Simulation summary

gaseous SnCl3(hfac)⁻ (doublet, anion of: trichloro(hexafluoroacetylacetonato)tin) was studied in ωB97X-D3(BJ), where its smallest Cl-Sn-O angle equals 86 degrees, its largest Cl-Sn-O angle equals 172 degrees and its O-Sn-O angle equals 88 degrees.